antipolar orthorhombic (Pbca) Hf0.25Zr0.75O2 with Sr on 3.12% of the cation sites and compensating vacancies on 1.56% of the O sites, stress-free, one quasi-random Zr24Hf7SrO63 cell
functional: HSE06 on r²SCAN+rVV10 geometries
remark: not checked against measurements
HOMO energy relative to the polar Pca2_1 phase, anion-aligned: -0.11 eV
ΔE_CBM vs polar Pca21 phase (anion alignment): 0.22 eV